DFT results

Formula & Functional & Common logarithm of the specific contact resistance ρ$_{c}$ in Ω·cm² \\
\hline
a-Ti$_{0.50}$Si$_{0.50}$/Si (wide contact sample 7, dopant: Al_Si, plane 4, site 8, NN: 4 Si) & a tunnelling model on r2SCAN (VASP, relaxed) & -9.25 \\
In for Si in plane 3 (site 1, with 4 Si as neighbours) at a contact of amorphous Ti0.33Si0.67 on Si, sample 2 & a tunnelling model on r2SCAN (VASP, relaxed) & -9.26 \\
Ga for Si in plane 3 (site 3, with 4 Si as neighbours) at a contact of amorphous Ti0.50(Si,Ge)0.50 on Si0.5Ge0.5, wide sample 6 & a tunnelling model on r2SCAN (our DFT code, unrelaxed) & -9.31 \\
substitutional P on Si site 1 of plane 5, with 4 Si nearest neighbors, in sample 3 of an amorphous Ti$_{0.50}$Si$_{0.50}$ contact to Si & a tunnelling model on HSE06 + spin-orbit coupling & -9.57 \\
Se dopant occupying Si site 2 in layer 5 of an amorphous Ti$_{0.33}$(Si,Ge)0.67 contact to Si$_{0.5}$Ge$_{0.5}$ (3 Ge and 1 Si nearest neighbors, sample 4) & a tunnelling model on r2SCAN (VASP, relaxed) & -9.46 \\
S for Ge in the film (site 8, with 4 Ti and 2 Ge as neighbours) at a contact of amorphous Ti0.50(Si,Ge)0.50 on Si0.5Ge0.5, wide sample 3 & a tunnelling model on r2SCAN (VASP, relaxed, force limit: 0.01) & -8.98 \\
substitutional As on Si site 1 of plane 2, with 4 Si nearest neighbors, in sample 2 of an amorphous Ti$_{0.33}$Si$_{0.67}$ contact to Si & a tunnelling model on r2SCAN (VASP, relaxed) & -9.30 \\
Ga for Si in plane 1 (site 3, with 2 Ti and 4 Si as neighbours) at a contact of amorphous Ti0.33Si0.67 on Si, sample 2 & a tunnelling model on HSE06 + spin-orbit coupling & -8.85 \\
substitutional Ga on Si site 4 of plane 3, with 4 Si nearest neighbors, in sample 3 of an amorphous Co$_{0.50}$Si$_{0.50}$ contact to Si & a tunnelling model on HSE06 + spin-orbit coupling & -9.28 \\
S for Si in plane 1 (site 3, with 1 Hf and 4 Si as neighbours) at a contact of amorphous Hf0.50Si0.50 on Si, sample 4 & a tunnelling model on r2SCAN (VASP, relaxed) & -9.31 \\
substitutional B on Si site 3 of plane 4, with 4 Si nearest neighbors, in sample 6 of an amorphous Ti$_{0.50}$Si$_{0.50}$ contact to Si & a tunnelling model on HSE06 + spin-orbit coupling & -9.21 \\
Al for Ge in the film (site 3, with 4 Ti, 2 Ge and 1 Si as neighbours) at a contact of amorphous Ti0.50(Si,Ge)0.50 on Si0.5Ge0.5, sample 4 & a tunnelling model on r2SCAN (our DFT code, unrelaxed, k points: 4) & -9.10 \\
P for Ge in the film (site 3, with 4 Ti, 2 Ge and 1 Si as neighbours) at a contact of amorphous Ti0.50(Si,Ge)0.50 on Si0.5Ge0.5, sample 4 & a tunnelling model on r2SCAN (VASP, relaxed) & -9.10 \\
P for Si in plane 2 (site 4, with 1 Ni, 2 Ge and 2 Si as neighbours) at a contact of amorphous Ni0.50(Si,Ge)0.50 on Si0.5Ge0.5, sample 4 & a tunnelling model on HSE06 + spin-orbit coupling & -8.78 \\
interstitial Sb in the amorphous film of an a-Ti$_{0.50}$(Si,Ge)0.50/Si$_{0.5}$Ge$_{0.5}$ contact (site 3, 4 Ti, 3 Ge and 3 Si neighbors, sample 17) & a tunnelling model on HSE06 + spin-orbit coupling & -8.81 \\
Si-site As impurity in the amorphous overlayer of Ti$_{0.33}$(Si,Ge)0.67/Si$_{0.5}$Ge$_{0.5}$ contact sample #4 (site #7, neighbors Ti ×4, Ge ×2, Si ×2) & a tunnelling model on HSE06 + spin-orbit coupling & -8.95 \\
S_Si at the a-Ti$_{0.33}$Si$_{0.67}$/Si contact (sample 1, plane 1, site 1, neighbours: 2 Ti, 3 Si) & a tunnelling model on HSE06 + spin-orbit coupling & -9.13 \\
substitutional Sb on Si site 2 of plane 3, with 4 Si nearest neighbors, in sample 2 of an amorphous Ti$_{0.62}$Si$_{0.38}$ contact to Si & a tunnelling model on r2SCAN (VASP, relaxed) & -9.40 \\
substitutional In on Si site 1 of plane 4, with 4 Si nearest neighbors, in sample 1 of an amorphous Co$_{0.50}$Si$_{0.50}$ contact to Si & a tunnelling model on r2SCAN (our DFT code, on VASP's structure, spin orbit: False) & -9.22 \\
tin incorporated interstitially in an amorphous Ti$_{0.50}$Si$_{0.50}$ film contacting Si (site 1 of sample 1, with 1 titanium and 8 silicon neighbors) & a tunnelling model on HSE06 + spin-orbit coupling & -9.25 \\
substitutional C on Si site 1 of plane 3, with 4 Si nearest neighbors, in sample 1 of an amorphous Ni$_{0.50}$Si$_{0.50}$ contact to Si & a tunnelling model on r2SCAN (VASP, relaxed) & -9.05 \\
wide sample 6 of the C-doped a-Ti$_{0.50}$(Si,Ge)0.50/Si$_{0.5}$Ge$_{0.5}$ contact stack (dopant on Ge site 24 of the film, coordination shell of 7 Ti) & a tunnelling model on r2SCAN (VASP, relaxed) & -8.90 \\